First-principles data

## melt-quenched amorphous InGaZnO4 (quench rate 3 K/ps), O atom (bonded to 1 In, 2 Ga and 1 Zn at 1.83 to 2.28 Å), defect-free, quenched sample 5
LAK on r²SCAN geometries results
remark: such values missed their lab check; a learned potential made the glass
NQCC C_Q for ¹⁷O: -3.67 MHz